DFT results

[PBEsol] orthorhombic ordered Hf0.5Zr0.5O2 (space group #65), +3% [100] uniaxial strain: energy relative to the unstrained structure = 12.60 meV atom⁻¹, axial stress under uniaxial loading (tensile positive) = 10.84 GPa
[CHGNet 0.3.0 (machine-learned potential)] hexagonal In2MnFeO6 (space group #187), sheared by +2.25% between the [0001] and [1-100] axes: energy relative to the unstrained structure = 1.140 meV atom⁻¹, τ_shear = 1.329 GPa
[MACE-MPA-0 (machine-learned potential)] Cu4O3 (space group I41/amd), +2.4% biaxial strain in the (001) plane: energy relative to the unstrained structure = 4.815 meV atom⁻¹, half-trace of the in-plane stress tensor (compression negative) = 2.568 GPa
[WC] BaSrTi2O6 (space group Cm), +3% shear strain between [100] and [010]: energy relative to the unstrained structure = 1.708 meV atom⁻¹, τ_shear = 1.724 GPa
[SevenNet-0 (machine-learned potential)] BaAg2Se2 (space group I4/mmm), +2% biaxial strain in the (001) plane, other dimensions held: energy relative to the unstrained structure = 5.978 meV atom⁻¹, half-trace of the in-plane stress tensor (compression negative) = 1.793 GPa
[PET-MAD-S 1.6 (machine-learned potential)] tetragonal Ga2Al2B3As7 (space group #119), +1.2% [100] uniaxial strain: energy relative to the unstrained structure = 1.291 meV atom⁻¹, axial stress under uniaxial loading (tensile positive) = 1.817 GPa
[CHGNet 0.3.0 (machine-learned potential)] CuPt-ordered In2AsSb (space group R3m), +0.5% biaxial strain in the (10-10) plane: energy relative to the unstrained structure = 0.021 meV atom⁻¹, half-trace of the in-plane stress tensor (compression negative) = 0.010 GPa
[r2SCAN+rVV10] tetragonal PbSnO2 (space group #99), under biaxial strain of +3.6% in the (001) plane: energy relative to the unstrained structure = 21.97 meV atom⁻¹, half-trace of the in-plane stress tensor (compression negative) = 5.197 GPa
[rigid-ion Morse (force field)] orthorhombic CaFe2O4 (space group #63), -1% [001] uniaxial strain: energy relative to the unstrained structure = 0.794 meV atom⁻¹, axial stress under uniaxial loading (tensile positive) = -2.481 GPa
[PET-OMAD-S (machine-learned potential)] LiCaAlF6 (space group P-31c), +2% biaxial strain in the (0001) plane: energy relative to the unstrained structure = 3.006 meV atom⁻¹, half-trace of the in-plane stress tensor (compression negative) = 2.039 GPa
[MACE-MPA-0 (machine-learned potential)] monoclinic Co3Ni2Si10 (space group #12), sheared by +2.25% between the [100] and [010] axes: energy relative to the unstrained structure = 1.024 meV atom⁻¹, τ_shear = 1.114 GPa
[PW91] AlBN2 (space group P3m1), +1.5% biaxial strain in the (0001) plane: energy relative to the unstrained structure = 6.148 meV atom⁻¹, half-trace of the in-plane stress tensor (compression negative) = 7.633 GPa
[SevenNet-l3i5 (machine-learned potential)] orthorhombic Ti2Pd3 (space group #63), sheared by +1.2% between the [010] and [001] axes: energy relative to the unstrained structure = -0.009 meV atom⁻¹, τ_shear = -0.027 GPa
[PBE] NaCl-type NaH, under biaxial strain of +2% in the (001) plane: energy relative to the unstrained structure = 1.565 meV atom⁻¹, half-trace of the in-plane stress tensor (compression negative) = 0.883 GPa
[r2SCAN] monoclinic Ba2SrTi3O9 (space group #6), biaxially strained by +2.4% in the (001) plane, cell otherwise fixed: energy relative to the unstrained structure = 12.65 meV atom⁻¹, half-trace of the in-plane stress tensor (compression negative) = 6.649 GPa
[PBE] monoclinic Ge2Sb2Te5 (space group #8), +1% [001] uniaxial strain: energy relative to the unstrained structure = 0.493 meV atom⁻¹, axial stress under uniaxial loading (tensile positive) = 0.498 GPa
[PBEsol] ZrTiP2Cl2, nanosheet, biaxially strained in plane by +0.5%: energy relative to the unstrained structure = 0.443 meV atom⁻¹, mean in-plane stress (σxx + σyy)/2 (negative in compression) = 0.627 N/m
[SevenNet-l3i5 (machine-learned potential)] CoPt2Ni3Si6 (space group P4mm), -0.5% biaxial strain in the (001) plane: energy relative to the unstrained structure = 0.343 meV atom⁻¹, half-trace of the in-plane stress tensor (compression negative) = -0.884 GPa
[PET-OMat-S (machine-learned potential)] rhombohedral ScBi2FeO6 (space group #146), under biaxial strain of +0.5% in the (0001) plane: energy relative to the unstrained structure = 0.602 meV atom⁻¹, half-trace of the in-plane stress tensor (compression negative) = 1.387 GPa
[PBEsol] monoclinic Pb2Sn4Se3Te3 (space group #10), under biaxial strain of -2.4% in the (001) plane: energy relative to the unstrained structure = 7.458 meV atom⁻¹, half-trace of the in-plane stress tensor (compression negative) = -1.623 GPa
[PET-OMAD-S (machine-learned potential)] tetragonal MoGeSi (space group #107), under biaxial strain of +1.5% in the (001) plane: energy relative to the unstrained structure = 7.651 meV atom⁻¹, half-trace of the in-plane stress tensor (compression negative) = 5.710 GPa
[PET-OMAD-S (machine-learned potential)] gamma-WO3, +1% [100] uniaxial strain: energy relative to the unstrained structure = 1.588 meV atom⁻¹, axial stress under uniaxial loading (tensile positive) = 0.671 GPa
[r2SCAN] rhombohedral GaAlO3 (space group #155), under biaxial strain of -1.2% in the (10-10) plane: energy relative to the unstrained structure = 3.866 meV atom⁻¹, half-trace of the in-plane stress tensor (compression negative) = -5.738 GPa
[PET-OMAD-S (machine-learned potential)] orthorhombic Cd3SSeTe (space group #44), under biaxial strain of -1% in the (001) plane: energy relative to the unstrained structure = 0.799 meV atom⁻¹, half-trace of the in-plane stress tensor (compression negative) = -0.439 GPa